DFT results

Crystal & Symmetry & System & Theory & Remark & Result \\
\hline
AlCl3 on the α-Al2O3(1-102) facet, hydroxylated with 4.1 terminal and 4.1 bridging OH per nm² & - & molecular adsorbate, areal density 0.82 nm⁻² & ωB97M-V//r²SCAN+rVV10 & not checked against measurements; partly dissociated, with a bond stretched by over 18%; counts from the monomer, though the vapour can be largely dimers; a bond of the surface opens & adsorption energy E$_{ads}$ (negative = exothermic) -3.50 eV \\
CoCl2(10-14) & - & reaction Co* + TMEDA(g) → Co(TMEDA)* (TMEDA = tetramethylethylenediamine) at a top Co atom (originally bonded to 5 Cl), 1.49 nm² cell & r²SCAN+rVV10 & not checked against measurements & ligand uptake energy (negative = exothermic) -1.66 eV \\
GeH$_{4}$ adsorbed on the clean Ru(0001) surface & - & coverage 0.99 per nm², reacted: split into GeH (on Ru) and 3 × H (on Ru), 3 Ge-H bonds opened & RPBE & - & shortest bond from adsorbate Ge to surface Ru 2.46 angstrom \\
ferroelectric orthorhombic (Pca2_1) Hf$_{0.5}$Zr$_{0.5}$O$_{2}$(111) sandwiched between short-circuited Mo(111) electrodes & - & t$_{FE}$ = 6 cation layers, cation-ordered, Mo (bcc) strained to the FE, abrupt interfaces, single domain, P referenced to Fm-3m fluorite & PBEsol on r²SCAN+rVV10 geometries & not checked against measurements; the electrode is strained by up to 7.2% & out-of-plane electric field in the film (negative when opposite to the polarization) 1.7 MV/cm \\
bare Rh(111) facet & - & reaction MoO2Cl* → MoO2* + Cl* (further dissociation; following MoO2Cl2 → MoO2Cl* + Cl*; the grafted Mo is bonded to three Rh of the surface), 0.99 nm² slab cell & r²SCAN+rVV10 & r2SCAN+rVV10's magnetism here may be an artefact & Bader atomic charge Q(Rh) of the reacting atom in the transition-state structure 0.05 e; Bader atomic charge Q(Mo) of the reacting atom in the transition-state structure 1.96 e; Bader atomic charge Q(Cl) of the reacting atom in the transition-state structure -0.45 e \\
Cl substituting for Ni at the Σ3 (111)[1$\bar{1}$0] symmetric tilt grain boundary in NiAl with the CsCl structure & - & Γ = 1/0.57 atoms/nm² & PBEsol & not checked against measurements & energy change on moving the solute from a substitutional site in bulk NiAl to the most stable segregation site -1.38 eV \\
Hf$_{0.5}$Zr$_{0.5}$O$_{2}$:La,Si (P21/c monoclinic), La on 12.5% and Si on 6.25% of cation sites, compensating vacancies on 3.12% of O sites & - & zero external stress, random alloy modelled by one Hf$_{13}$Zr$_{13}$La$_{4}$Si$_{2}$O$_{62}$ SQS & r²SCAN+rVV10 & - & effective coordination number of lanthanum 6.5; d$_{mean}$(La), bond length 2.390 angstrom; effective coordination number of hafnium 6.4; d$_{mean}$(Hf), bond length 2.114 angstrom; effective coordination number of zirconium 6.3; d$_{mean}$(Zr), bond length 2.139 angstrom \\
N_O defect in a-Ga-Zn-O (Ga/Zn = 2/1) & - & O site originally coordinated by two Ga at 1.85 and 2.03 Å and two Zn at 2.12 and 2.15 Å & HSE06 & a learned potential made the glass; not checked against measurements, and a related check on crystals missed; a single hole may be bound too weakly; one site in one model & E$_{CBM}$ - E(0/-) 1.48 eV; E(0/-) - E$_{VBM}$ 1.35 eV \\
reduced-density amorphous InGaZnO$_{4}$ (ρ = 5.24 g cm⁻³) & - & O atom (neighbours Ga at 1.81 Å (which has 4 O), Ga at 1.87 Å (4 O), In at 2.23 Å (6 O)), sample 3, generated by quenching, no defect introduced, smeared by 1 eV, energy axis anchored to the peak position measured for ZnO & LAK with a full core hole on r²SCAN geometries & such values missed their lab check; a learned potential made the glass & leading-edge position of the O K-edge XAS at σ$_{abs}$ = 0.25 Mb 532.22 eV; center of gravity of the O K-edge absorption from 528 to 548 eV 538.46 eV; 1st peak energy in O K-XANES (of 2 peaks) 536.2 eV; absorption peak position E$_{peak}$ at the O K edge (peak 2 of 2) 546.0 eV \\
Rb–Tc pair (neutral atoms, isolated) & - & vs. E$_{cm}$, classical scattering on the repulsive part of V(r), lowest state found & scalar-relativistic CCSD(T) & not checked against measurements; less sure, as one determinant describes the pair poorly & momentum-transfer cross section at 100 eV 4.79 Å²; momentum-transfer cross section at 300 eV 3.05 Å²; momentum-transfer cross section at 1000 eV 1.66 Å²; momentum-transfer cross section at 3000 eV 0.863 Å² \\
non-crystalline Si$_{3}$N$_{4}$ functionalized with NH$_{2}$ at 4.3 groups/nm² and NH at 4.3 groups/nm² & - & F atom (in C4F5; bonded to C; F-C 1.31 Å; one of 2 alike) of reacted hexafluorobutadiene (split into C4F5 (on N) and F (on Si)), coverage 0.86 × 10¹⁴ cm⁻² & r²SCAN ΔSCF on r²SCAN+rVV10 geometries & not checked against measurements; one small patch, and a learned potential made the glass; the surface is metastable, as it has a lower form; other products may be lower & F 1s core-level shift relative to F bonded to C in gas-phase C$_{4}$F$_{6}$ (heavy-atom neighbor at 1.31 Å) -2.28 eV; initial-state part of the F 1s shift (relative to F bonded to C in gaseous C4F6, 1.31 Å from its heavy neighbour) -1.27 eV; final-state (screening) part of the F 1s shift (relative to F bonded to C in gaseous C4F6, 1.31 Å from its heavy neighbour) -1.01 eV \\
gas-phase DEA pathway of Bi(SiH$_{3}$)$_{2}$ with Bi(SiH$_{3}$)⁻ as the ionic fragment and SiH$_{3}$ as the neutral fragment & - & - & CCSD(T)//ωB97X-D3(BJ) & not checked against measurements & thermochemical reaction threshold ΔE(0 K) 0.30 eV \\
SnCl$_{2}$(OSiH$_{3}$) + Cl channel of gas-phase SnCl$_{3}$(OSiH$_{3}$) dissociation & - & - & B2GP-PLYP-D3(BJ)//ωB97X-D3(BJ) & not checked against measurements & bond cleavage energy at 0 K 3.54 eV \\
aqueous cleavage of the B-O bond of [B(OH)2F-OSiH3]⁻ (a cluster model of borosilicate glass) by acid hydrolysis with H3O⁺ & - & with 3 extra water molecules treated explicitly, 1 mol L⁻¹ etchant, via a dissociative pathway & ωB97M-V/C-PCM//B3LYP-D4 & this method missed its lab check & maximum Gibbs energy rise from the reactants or any minimum to a later transition state at 25 °C 30.0 kJ mol⁻¹; log10 of the pseudo-first-order Eyring rate constant per bond in s⁻¹ at 25 °C and 1 mol/L etchant 7.5 \\
an isolated pair of neutral Y and In atoms & - & lowest electronic state found, positive if the In end is positive & scalar-relativistic r²SCAN & - & dipole at 0.3 Å internuclear separation -1.30 D; dipole at 0.35 Å internuclear separation -2.61 D; dipole at 0.4 Å internuclear separation -1.88 D; dipole at 0.45 Å internuclear separation -0.85 D; dipole at 0.5 Å internuclear separation -2.47 D; dipole at 0.6 Å internuclear separation -4.49 D \\
complex formation equilibrium C$_{2}$H$_{3}$N$_{3}$ + [Mn(H$_{2}$O)$_{6}$]²⁺ ⇌ [Mn(C$_{2}$H$_{3}$N$_{3}$)(H$_{2}$O)$_{5}$]²⁺ + H$_{2}$O in aqueous medium & - & ligand, in any protonation state: 1,2,4-triazole & ωB97M-V/SMD//B3LYP-D4 with 12 explicit outer waters & this method missed its lab check; the method's mean absolute error on like measurements is 1.8 log units & log10 of the complex formation constant at 25 °C 2.4; ΔG° of reaction at 25 °C -13.5 kJ mol⁻¹ \\
rutile nickel fluoride & - & - & optB88-vdW//rev-vdW-DF2 & not checked against measurements; open d shells are described poorly without a U & free energy of formation at 200 °C from solid nickel and F$_{2}$ gas at 1 bar, with harmonic phonons -1.617 eV/atom; free energy of formation at 300 °C from solid nickel and F$_{2}$ gas at 1 bar, with harmonic phonons -1.564 eV/atom; free energy of formation at 400 °C from solid nickel and F$_{2}$ gas at 1 bar, with harmonic phonons -1.511 eV/atom \\
α-quartz SiO2 & P3221 & P on Si's site next to interstitial F, charge +1, spin 1/2, about C1 symmetry, nucleus: O with 2 Si at 1.68 to 1.88 Å, with the most spin & r²SCAN on HSE06 geometries & HSE06, which gave the structure, may spread the hole too far & ¹⁷O C$_{Q}$ -10.0 MHz; spin density integrated over the atom's Voronoi cell 0.669 electrons \\
an isolated pair of neutral Al and Rh atoms & - & lowest electronic state found, spin-unrestricted & scalar-relativistic r²SCAN & - & net unpaired electron count at an internuclear distance of 1.8 Å 0.00; net unpaired electron count at an internuclear distance of 2 Å 0.00 \\
In-Ga-O in the amorphous phase (In:Ga at. ratio 1:2) & - & O atom (bonded to 2 In and 2 Ga at 1.86 to 2.33 Å), pristine, quenched model 1 & HSE06 on r²SCAN geometries & such values missed their lab check; a learned potential made the glass & ¹⁷O quadrupole coupling C_Q (eQV_zz/h) 3.10 MHz \\
amorphous oxide with a metal composition of In:Ga:Zn = 3:1:1 & - & In atom (bonded to 6 O; 3.65 Å from the defect) at an O vacancy (charge 0; the missing O was bonded to 2 In, 1 Ga and 1 Zn; nearest metals In at 1.4 Å, Ga at 1.7 Å, Zn at 2.5 Å, In at 2.5 Å and In at 3.7 Å) & r2SCAN & not checked against measurements; a learned potential made the glass; with the core hole its sign may differ & In 1s XPS binding energy shift (initial-state approximation) referenced to the mean of all In sites in the defect-free film 0.05 eV; change in the atom's initial-state In 1s binding energy on introducing the defect -0.03 eV \\
Al-substituted Pbca ZrO$_{2}$ (antipolar orthorhombic), Al/(all cations) = 6.25%, compensating O vacancy site fraction = 1.56% & - & in-plane lattice fixed to the polar phase's (111) plane at +2% biaxial strain, most stable orientation of this phase, one Zr$_{30}$Al$_{2}$O$_{63}$ special quasirandom structure & r²SCAN+rVV10 & not checked against measurements & shortest lattice parameter of the pseudocubic cell 5.090 angstrom; pseudocubic lattice parameter b$_{pc}$, with a$_{pc}$ ≤ b$_{pc}$ ≤ c$_{pc}$ 5.109 angstrom; pseudocubic long-axis length 5.279 angstrom \\
TiSi(210) surface reaction SiHCH3* → SiCH3* + H* (Si-terminated slab, cell edges b < c < a) & - & - & optB88-vdW//rev-vdW-DF2 & the same calculation in rev-vdW-DF2 missed its lab check & activation energy (E$_{a}$) relative to the adsorbed reactant state 0.64 eV \\
amorphous Si$_{2}$N$_{2}$O (1.7 NH$_{2}$/nm², 3.4 OH/nm², 3.4 NH/nm²) & - & reaction N-H* + Hf(NEtMe)4 → N-Hf(NEtMe)3* + HNEtMe (Hf(NEtMe)4 = tetrakis(ethylmethylamido)hafnium), lateral cell area: 1.18 nm² & rev-vdW-DF2//r²SCAN+rVV10 & not checked against measurements; its edge-sharing tetrahedra may be unusually reactive; one patch of a glass that a learned potential made; the slab has a lower form & reaction energy from the separated reactants to the separated products -0.83 eV; ΔE, separated reactants → separated products, annealed surface -1.04 eV \\